Within r2SCAN meta-GGA, an O atom (bonded to 1 In, 2 Ga and 1 Zn; 3.48 Å from the defect) at interstitial H (charge +1; as a hydroxyl; nearest metals Ga at 2.4 Å, Zn at 2.5 Å, In at 2.9 Å, Zn at 2.9 Å and Zn at 3.0 Å) in a-InGaZnO<sub>4</sub> (low density, 5.24 g/cc) (remark: not checked against measurements; a learned potential made the glass; includes a lasting rearrangement of the glass; without the cell's charged background, about 0.2 eV higher per unit of positive charge; with the core hole its sign may differ) is found to have an initial-state contribution to the O 1s binding energy shift from the average over O atoms in the defect-free film of 0.71 eV and a change in the atom's initial-state O 1s binding energy on introducing the defect of 0.09 eV.